First-principles data

| Formula | Theory | Valence band lineup (Bi₂Se₃ measured from K₂Se) [eV] | Conduction band lineup (Bi₂Se₃ measured from K₂Se) [eV] |
|---|---|---|---|
| R-3m Bi2Se3(0001) on Fm-3m K2Se(111) | r2SCAN+rVV10 with HSE06 band edges | -0.894 | -3.63 |